crystal	space group	functional	result
cubic Fr2NaAmCl6	Fm-3m	r²SCAN+rVV10	magnitude of the Am spin magnetic moment with spin-orbit coupling 5.52 Bohr magnetons; total spin moment (SOC included) 5.83 μB per formula unit
orthorhombic Y2Pd5Cu	Pbam	r2SCAN	density of electronic states at ε_F 0.17 per eV per atom
KGaSn2F8	P-1	r2SCAN	computed band gap E_g 4.09 eV
monoclinic Y2Ta2C3	C2/m	r2SCAN	elastic constant C11 322 GPa; elastic constant C12 102 GPa; elastic constant C13 80.0 GPa; elastic constant C22 285 GPa; elastic constant C23 80.1 GPa; elastic constant C33 281 GPa